Hf3Si (Pm-3m, #221), in the unit cell of Ti3Si
functional: LDA
DOS near EF (about ±0.2 eV): 0.812 states/eV per atom
average vF: 4.744 10⁵ m/s

Sn2C3Si3 (R3m)
functional: r2SCAN
DOS near EF (about ±0.2 eV): 0.204 states/eV per atom

Pt3Pd (Cmmm), on the lattice of Pt3Cu
functional: r2SCAN-L
DOS near EF (about ±0.2 eV): 1.821 states/eV per atom
average vF: 3.231 10⁵ m/s

Mn2InAl (P4/mmm)
functional: r2SCAN
DOS near EF (about ±0.2 eV): 0.693 states/eV per atom
average vF: 3.970 10⁵ m/s
spin polarization ratio near the Fermi energy: -56.81 %
highest spin magnetic moment among all atomic sites: 3.623 Bohr magnetons

ScHfO2 (P63/mmc)
functional: HISS
DOS near EF (about ±0.2 eV): 0.331 states/eV per atom

NbB4 (P63/mmc)
functional: LDA
DOS near EF (about ±0.2 eV): 0.303 states/eV per atom

YNi2In (R-3m, #166)
functional: PBEsol
DOS near EF (about ±0.2 eV): 0.630 states/eV per atom
average vF: 4.770 10⁵ m/s
Voigt–Reuss–Hill shear modulus: 36.93 GPa
Hill Young's modulus EH: 95.62 GPa
elastic stiffness c11: 182.7 GPa
elastic stiffness c12: 96.18 GPa

InAl5 (Pmmm, #47)
functional: WC
remark: doubtful
DOS near EF (about ±0.2 eV): 0.387 states/eV per atom

VMoN2 (Amm2)
functional: HSE06
DOS near EF (about ±0.2 eV): 0.413 states/eV per atom

Co5SbTe2 (I4/mmm, #139)
functional: rVV10
DOS near EF (about ±0.2 eV): 1.187 states/eV per atom
Voigt–Reuss–Hill shear modulus: 33.08 GPa
Hill Young's modulus EH: 82.64 GPa
elastic stiffness c11: 149.1 GPa
elastic stiffness c12: 22.35 GPa
elastic stiffness c13: 33.85 GPa

Ti2W (P-3m1)
functional: PBEsol
DOS near EF (about ±0.2 eV): 1.387 states/eV per atom
average vF: 2.794 10⁵ m/s
orientationally averaged unscreened plasma frequency: 5.276 eV
in-plane Drude plasma frequency: 4.553 eV
ħω_p,c: 6.485 eV
direction-averaged ρλ: 6.651 10⁻¹⁶ Ω m²

HfLuB4 (Pmmm, #47), in the unit cell of HfZrB4
functional: rSCAN
DOS near EF (about ±0.2 eV): 0.175 states/eV per atom

PtRh2Zn (Cmmm, #65)
functional: PBEsol
DOS near EF (about ±0.2 eV): 0.897 states/eV per atom
average vF: 4.367 10⁵ m/s

NbMo2 (Cmcm, #63)
functional: PBEsol
DOS near EF (about ±0.2 eV): 0.514 states/eV per atom

W (Pm-3n, #223), +0.5% uniaxial strain parallel to [110]
functional: HSEsol+SOC
DOS near EF (about ±0.2 eV): 0.261 states/eV per atom
ΔE vs. the undeformed cell: 0.444 meV per atom
uniaxial normal stress (compression negative): 1.762 GPa

SnTi2Se6 (R-3, #148)
functional: LDA
DOS near EF (about ±0.2 eV): 0.393 states/eV per atom

VAuGa (P-62m), on the lattice of VIrGa
functional: LDA
DOS near EF (about ±0.2 eV): 1.281 states/eV per atom
highest spin magnetic moment among all atomic sites: 0.001 Bohr magnetons
spin polarization ratio near the Fermi energy: 21.94 %

L10 TaIr, +1% uniaxial strain parallel to [100]
functional: HSE06
DOS near EF (about ±0.2 eV): 0.611 states/eV per atom
average vF: 7.382 10⁵ m/s
ΔE vs. the undeformed cell: 1.059 meV per atom
uniaxial normal stress (compression negative): 3.242 GPa

MoCu4 (I4/m)
functional: r2SCAN+rVV10
DOS near EF (about ±0.2 eV): 0.777 states/eV per atom

Fe3Al2Sn (P-3m1, #164)
functional: PBEsol
DOS near EF (about ±0.2 eV): 1.012 states/eV per atom
spin polarization ratio near the Fermi energy: -53.62 %
Voigt–Reuss–Hill shear modulus: 102.8 GPa
Hill Young's modulus EH: 260.8 GPa
elastic stiffness c11: 340.3 GPa
elastic stiffness c12: 119.8 GPa

PtIr3 (Cmmm, #65)
functional: r2SCAN
DOS near EF (about ±0.2 eV): 1.138 states/eV per atom
average vF: 4.798 10⁵ m/s
orientationally averaged unscreened plasma frequency: 8.817 eV
direction-averaged ρλ: 4.310 10⁻¹⁶ Ω m²

GaAl3N2As2 (Cm, #8)
functional: r2SCAN
DOS near EF (about ±0.2 eV): 0.018 states/eV per atom

ScRu2P2 (I4/mmm)
functional: LDA
DOS near EF (about ±0.2 eV): 0.391 states/eV per atom

LaPd2Sn2 (C2/m)
functional: AM05
DOS near EF (about ±0.2 eV): 0.548 states/eV per atom

Ti2Ru3Al (Cmmm, #65)
functional: r2SCAN+SOC
DOS near EF (about ±0.2 eV): 0.461 states/eV per atom

Zr3RuPd2Al3 (P-62m, #189)
functional: r2SCAN
DOS near EF (about ±0.2 eV): 0.674 states/eV per atom

Sr2CuO3 (Immm, #71), -2% uniaxial strain parallel to [001]
functional: HISS
DOS near EF (about ±0.2 eV): 0.080 states/eV per atom
ΔE vs. the undeformed cell: 3.473 meV per atom
uniaxial normal stress (compression negative): -3.989 GPa

Hf2TiS2Se4 (P3m1, #156)
functional: PBEsol
DOS near EF (about ±0.2 eV): 0.138 states/eV per atom

trigonal BaSi2 (P-3m1, #164), at a pressure of 2 GPa
functional: HSE06
DOS near EF (about ±0.2 eV): 0.217 states/eV per atom

La3Ga2 (I4/mmm, #139), ε_biax = +1.5% in the (001) plane
functional: r2SCAN+SOC
DOS near EF (about ±0.2 eV): 1.138 states/eV per atom
ΔE vs. the undeformed cell: 2.158 meV per atom
average in-plane stress (tensile positive): 0.693 GPa

TiZr (I4/mmm, #139)
functional: rev-vdW-DF2
DOS near EF (about ±0.2 eV): 1.577 states/eV per atom

Ti2S3 (C2/m, #12)
functional: r2SCAN
DOS near EF (about ±0.2 eV): 0.613 states/eV per atom
Voigt–Reuss–Hill shear modulus: 61.14 GPa
Hill Young's modulus EH: 149.1 GPa
isotropic Poisson ratio (VRH): 0.220
isotropic aggregate VP: 6.825 km s⁻¹
S-wave velocity of the polycrystalline material: 4.092 km s⁻¹